compound; symmetry; case; functional; direction-averaged optical dielectric constant; long-wavelength index of refraction (isotropic average)
InAl3P2As2; R3m; +2% biaxial strain in the (0001) plane, other dimensions held; r²SCAN+D3(BJ)-ATM; 8.484; 2.913